1. filled skutterudite LaFe₄P₁₂, P(Fe) (q = 0) center, 34-atom cell, μi = μi(pure element): DFT (LDA) (remark: doubtful: it includes the strain energy of another functional's geometry) formation energy E_f 2.26 eV
2. CaMg₂ [P6₃/mmc], v(Mg) (q = 0) center (6-fold site), Mg-rich environment, 36 atoms per supercell: DFT (LDA) (remark: doubtful: it includes the strain energy of another functional's geometry) formation energy E_f 1.07 eV